Computed values

[r2SCAN+rVV10] free-standing (010) slab of polar orthorhombic (Pca21) Hf0.5Zr0.5O2 with 12 cation layers, P ∥ c, alternating Hf/Zr planes, unpassivated (remark: the same calculation in HSE06 missed its lab check; the k-mesh can miss a band edge): ionisation energy from the bulk band edge (mean of both faces) = 7.63 eV
[HSE06 on r2SCAN+rVV10 geometries] free-standing (010) slab of polar orthorhombic (Pca21) ZrO2 with 6 cation layers, polar axis [001], replacements of 3 O by 2 N, 1 per side per 27 Å² cell (remark: not checked against measurements; the k-mesh can miss a band edge): energy from the valence band maximum to the vacuum level (average of both surfaces) = 5.74 eV, mean electron affinity of the two faces = 2.31 eV, calculated VBM–CBM gap (counting any surface states) = 3.4 eV
[HSE06 on r2SCAN+rVV10 geometries] M-phase (P21/c) HfO2 (010) film with 6 layers of metal ions and vacuum on both sides, with 3 adsorbed H2O per face in a 26 Å² surface unit cell (remark: this method missed its lab check; some molecules are loosely bound and turn easily; sensitive to the arrangement of H; the k-mesh can miss a band edge): ionisation energy from the bulk band edge (mean of both faces) = 6.46 eV
[r2SCAN+rVV10] a free-standing (110) film of 3 cation layers cut from rutile (P42/mnm) TiO2, bare (remark: not checked against measurements; the k-mesh can miss a band edge): energy from the valence band maximum to the vacuum level (average of both surfaces) = 7.72 eV, mean electron affinity of the two faces = 5.89 eV, calculated VBM–CBM gap (counting any surface states) = 1.8 eV